- Au2 Si2 Tb1 (space group I4/mmm): r2SCAN meta-GGA Im ε_inter at ħω = 3 eV 18, Im ε_inter at ħω = 5 eV 7.1
- Ba1 Ni1 O6 Sr1 W1 (space group F4̄3m): r2SCAN+U bulk-to-shear modulus ratio 1.86, longitudinal wave speed c_L 5.93 km/s, sound velocity v_T (shear mode) 3.32 km/s, mean sound velocity v_m 3.70 km/s, θ_Debye 471 K, κ_ph,min 1.3 W/(m K)
- Ga3 Ir1 Mg3 (space group C2/m): r2SCAN meta-GGA elastic modulus c11 130 GPa, elastic modulus c12 55.5 GPa, elastic modulus c13 47.8 GPa, elastic modulus c22 62.2 GPa, elastic modulus c23 60.5 GPa, elastic modulus c33 105 GPa
- Ag4 Au3 Zn1 (space group C2/m): r2SCAN meta-GGA N(E_F) with SOC 0.26 per eV per atom